Calculated properties

Formula & Symmetry & Case & experimental value & Method & Remark & me* [m_0] \\
\hline
cubic CSe2 & Pa-3 & at 2 GPa & - & rVV10 & - & 1.41 \\
cubic BaO3Ti & - & at 4 GPa & BaO3Ti (P4mm) at ambient pressure: electron mass 6.5 m_e & DFT (PBEsol) & - & 0.54 \\
monoclinic As3Li4PSr4 & Pm & at 2 GPa & - & HSE06 hybrid DFT & - & 0.46 \\
trigonal HgPbS2 & P3m1 & at 2 GPa & - & DFT (PBEsol) & doubtful & 0.34 \\
monoclinic MgN2Si & Cm & - & - & TPSS & doubtful & 0.49 \\
cubic K3NaNb4O12 & Im-3m & (111) in-plane biaxial strain of -2.4% & - & DFT (PBEsol) & doubtful: the result may have an error that comes from the set-up or the analysis & 0.37 \\
NaGeP & P63mc & - & - & HLE16 & - & 0.34 \\
rhombohedral COSe & R3m & (10-10) in-plane biaxial strain of +4.5%, no out-of-plane cell relaxation & - & GLLB-SC & doubtful & 3.91 \\
monoclinic CuLuSSe & C2/m & - & - & r2SCAN meta-GGA & - & 0.94 \\
monoclinic HfK2Li2S4 & C2/m & applied [010]–[001] shear of +2.25% & - & r²SCAN+rVV10+SOC & doubtful & 0.55 \\
orthorhombic C3H3BrO2 & Cmc21 & at 4 GPa & - & PBEsol+D4 & doubtful & 3.85 \\
rhombohedral Al4BP5 & R3m & - & - & DFT (PBEsol) & doubtful & 0.22 \\
rhombohedral AlAs2Ga3Sb2 & R3m & - & - & AK13 & - & 0.08 \\
monoclinic Au2Cl8CsK & C2 & applied [010]–[001] shear of +3% & - & DFT (PBEsol) & doubtful & 5.01 \\
monoclinic GeN8Si2Sn3 & Cm & - & - & DFT-LDA & - & 0.32 \\
rhombohedral Cd3Mg2S4Te & R3m & - & - & DFT (PBEsol) & doubtful: the gap is so narrow that the bands may be inverted & 0.15 \\
monoclinic Cl6MgZn2 & C2/m & (001) in-plane biaxial strain of -1.5% & - & vdW-DF-cx & - & 0.45 \\
monoclinic AsGe2Mg2P3 & C2 & - & - & DFT-LDA & doubtful & 0.39 \\
HfTiS4 & P-3m1 & - & - & r²SCAN+D3(BJ) & - & 1.10 \\
C14H14Cl2HgN2O & P-1 & at 3 GPa & - & PBEsol+D3(BJ) & - & 2.30 \\
rhombohedral B2In2N5Sc & R3m & - & - & DFT (PBEsol) & - & 0.25 \\
monoclinic Ga4SSe3 & Cm & - & - & SCAN & doubtful & 0.39 \\
Ca5MgTe5S & Cm & -1.5% biaxial strain in the (100) plane & - & DFT (PBEsol) & doubtful & 0.36 \\
X2-Y2SiO5 & C2/c & +2% biaxial strain in the (001) plane & - & r2SCAN meta-GGA & - & 0.57 \\
triclinic C10H15N3O8 & P1 & - & - & revTPSS & doubtful & 4.61 \\
tetragonal AgCs4O2RbSe & P4/mmm & - & - & DFT (PBEsol) & - & 0.47 \\
tetragonal Ca4O10Zr3 & I4/mmm & - & - & DFT (PBEsol) & - & 0.52 \\
rhombohedral HI2Sc & R3m & - & - & mBJ & - & 1.37 \\
trigonal GaIn2N3 & P3m1 & - & - & r2SCAN meta-GGA & - & 0.05 \\
Mg3Zn2Se2Te3 & Imm2 & - & - & r2SCAN meta-GGA & - & 0.19 \\
tetragonal Br4K2Mn & I4/mmm & - & - & DFT (PBEsol) & not the ground state; doubtful & 1.05 \\
monoclinic C4Si3 & C2/m & same cell size and shape as Ge3C4 & - & DFT (PBEsol) & - & 0.43 \\